{"compound": "Ag3AsI6", "space_group": "C2/m", "method": "at 0 K, the Pockels tensor", "largest clamped Pockels coefficient r [pm/V]": 0.00, "clamped n³r over the permittivity along the field in the best direction [pm/V]": 0.00, "largest clamped n³r [pm/V]": 0.00}
{"compound": "rhombohedral ordered Na0.5Li0.5MgH3", "space_group": "R3", "method": "at 0 K, PBEsol", "largest clamped Pockels coefficient r [pm/V]": 1.61, "largest clamped n³r [pm/V]": 12.4, "largest clamped n³r over the permittivity along the field [pm/V]": 0.96}
{"compound": "monoclinic Ag2Nb4O11", "space_group": "Cc", "method": "at 0 K, r2SCAN", "largest clamped Pockels coefficient r [pm/V]": 75.14, "clamped n³r over the permittivity along the field in the best direction [pm/V]": 9.39, "largest clamped n³r [pm/V]": 1194.6}
{"compound": "tetragonal HgI4Tl2", "space_group": "I-42m", "method": "at 0 K, r2SCAN", "largest clamped Pockels coefficient r [pm/V]": 13.89, "largest clamped n³r [pm/V]": 173.1, "largest clamped n³r over the permittivity along the field [pm/V]": 5.94}
{"compound": "hexagonal CaHO13P3Pb4", "space_group": "P63", "method": "at 0 K, r2SCAN", "largest clamped Pockels coefficient r [pm/V]": 3.93, "clamped n³r in the best direction [pm/V]": 29.2, "largest clamped n³r over the permittivity along the field [pm/V]": 0.89}
{"compound": "rhombohedral CsF4Tl3", "space_group": "R3m", "method": "at 0 K, r2SCAN", "largest clamped Pockels coefficient r [pm/V]": 0.89, "largest clamped n³r [pm/V]": 4.8, "clamped n³r over the permittivity along the field in the best direction [pm/V]": 0.65}
{"compound": "KHg(CO3)F", "space_group": "P-6", "method": "at 0 K, r2SCAN", "largest clamped Pockels coefficient r [pm/V]": 9.02, "clamped n³r in the best direction [pm/V]": 48.5, "largest clamped n³r over the permittivity along the field [pm/V]": 3.06}
{"compound": "B4 OZn", "method": "at 0 K, r2SCAN", "largest clamped Pockels coefficient r [pm/V]": 4.06, "clamped n³r in the best direction [pm/V]": 37.6, "largest clamped n³r over the permittivity along the field [pm/V]": 3.89}
{"compound": "Ca2PbMoO6", "space_group": "R3", "method": "at 0 K, r2SCAN", "largest clamped Pockels coefficient r [pm/V]": 13.75, "clamped n³r in the best direction [pm/V]": 160.1, "largest clamped n³r over the permittivity along the field [pm/V]": 7.19}
{"compound": "K2BaSnTe4", "space_group": "I-42m", "method": "at 0 K, r2SCAN", "largest clamped Pockels coefficient r [pm/V]": 5.79, "clamped n³r in the best direction [pm/V]": 83.9, "largest clamped n³r over the permittivity along the field [pm/V]": 7.69}
{"compound": "monoclinic Li3O4Ta", "space_group": "C2/m", "method": "at 0 K, the Pockels tensor", "largest clamped Pockels coefficient r [pm/V]": 0.00, "largest clamped n³r over the permittivity along the field [pm/V]": 0.00, "clamped n³r in the best direction [pm/V]": 0.0}
{"compound": "monoclinic AuCsH2O2", "space_group": "C2", "method": "at 0 K, r2SCAN", "largest clamped Pockels coefficient r [pm/V]": 1.74, "largest clamped n³r [pm/V]": 7.9, "clamped n³r over the permittivity along the field in the best direction [pm/V]": 1.33}
{"compound": "monoclinic FMoO3Rb", "space_group": "Cm", "method": "at 0 K, LDA", "largest clamped Pockels coefficient r [pm/V]": 41.14, "largest clamped n³r [pm/V]": 393.7, "largest clamped n³r over the permittivity along the field [pm/V]": 23.24}
{"compound": "rhombohedral NaP2SbSe6", "space_group": "R3", "method": "at 0 K, r2SCAN+rVV10", "largest clamped Pockels coefficient r [pm/V]": 5.32, "clamped n³r in the best direction [pm/V]": 129.1, "largest clamped n³r over the permittivity along the field [pm/V]": 7.71}
{"compound": "tetragonal BiNaO6Ti2", "space_group": "P4mm", "method": "at 0 K, r2SCAN", "largest clamped Pockels coefficient r [pm/V]": 23.01, "clamped n³r in the best direction [pm/V]": 249.0, "largest clamped n³r over the permittivity along the field [pm/V]": 10.75}
{"compound": "monoclinic AlKTe2", "space_group": "C2/c", "method": "at 0 K, the Pockels tensor", "largest clamped Pockels coefficient r [pm/V]": 0.00, "largest clamped n³r over the permittivity along the field [pm/V]": 0.00, "clamped n³r in the best direction [pm/V]": 0.0}
{"compound": "orthorhombic AgO6SbW", "space_group": "Ima2", "method": "at 0 K, r2SCAN", "largest clamped Pockels coefficient r [pm/V]": 12.11, "clamped n³r in the best direction [pm/V]": 99.4, "largest clamped n³r over the permittivity along the field [pm/V]": 7.69}
{"compound": "hexagonal K4LiO10Ta3", "space_group": "P63mc", "method": "at 0 K, r2SCAN", "largest clamped Pockels coefficient r [pm/V]": 5.20, "largest clamped n³r [pm/V]": 25.0, "clamped n³r over the permittivity along the field in the best direction [pm/V]": 3.45}
{"compound": "monoclinic NaO3V", "space_group": "Pc", "method": "at 0 K, r2SCAN", "largest clamped Pockels coefficient r [pm/V]": 54.07, "largest clamped n³r [pm/V]": 733.6, "clamped n³r over the permittivity along the field in the best direction [pm/V]": 30.71}
{"compound": "orthorhombic CdGeLi2Se4", "space_group": "Pmn21", "method": "at 0 K, r2SCAN", "largest clamped Pockels coefficient r [pm/V]": 3.08, "largest clamped n³r [pm/V]": 38.4, "clamped n³r over the permittivity along the field in the best direction [pm/V]": 4.60}
{"compound": "orthorhombic MgNa2O4Si", "space_group": "Pna21", "method": "at 0 K, r2SCAN", "largest clamped Pockels coefficient r [pm/V]": 0.07, "largest clamped n³r over the permittivity along the field [pm/V]": 0.05, "clamped n³r in the best direction [pm/V]": 0.3}
{"compound": "monoclinic GeO5Pb3", "space_group": "P21", "method": "at 0 K, r2SCAN", "largest clamped Pockels coefficient r [pm/V]": 1.50, "largest clamped n³r over the permittivity along the field [pm/V]": 0.89, "clamped n³r in the best direction [pm/V]": 16.6}
{"compound": "orthorhombic MgO4PRb", "space_group": "Pna21", "method": "at 0 K, r2SCAN+rVV10", "largest clamped Pockels coefficient r [pm/V]": 1.59, "clamped n³r in the best direction [pm/V]": 5.6, "largest clamped n³r over the permittivity along the field [pm/V]": 0.76}
{"compound": "LiAuAs2I8", "space_group": "P1", "method": "at 0 K, r2SCAN", "largest clamped Pockels coefficient r [pm/V]": 7.46, "clamped n³r over the permittivity along the field in the best direction [pm/V]": 6.85, "largest clamped n³r [pm/V]": 112.1}